{"formula": "FeO", "sg": "P42/mmc", "xc": "DFT-r2SCAN", "remark": "not the ground state; doubtful", "magnetic moment per atom [μB per atom]": 1.96}